First-principles data

crystal & space group & theory & result \\
\hline
Zr4SiGe7 & Cm & DFT (r2SCAN) & avg. distance from Si to its 8 NNs 2.766 Å; avg. distance from Ge to its 8 NNs 2.797 Å \\
Al$_{2}$Co$_{4}$RuSi$_{3}$ & Amm2 & DFT (PBEsol) & avg. distance from Si to its 8 NNs 2.429 Å \\